Formula	Space group	Method	Smallest vertical gap relative to the band gap Eg, both from DD-r2SCANH [eV]
Ca2Li2Ge5O13	P-1	DD-r²SCANH with spin-orbit coupling	0.02
Ag2NaCsTe2	P-3m1	DD-r²SCANH with spin-orbit coupling	0.00
diamond cubic Si	Fd-3m	DD-r²SCANH	2.03
GaZn2O2N	Cmc2_1	DD-r²SCANH with spin-orbit coupling	0.00
defect chalcopyrite Ga2CdTe4	-	DD-r²SCANH with spin-orbit coupling	0.04
AlGa2Te3	C2/m	DD-r²SCANH with spin-orbit coupling	0.03
InMg2CuSe4	Cm	DD-r²SCANH with spin-orbit coupling	0.00
TiBa2OF6	Cc	DD-r²SCANH with spin-orbit coupling	0.00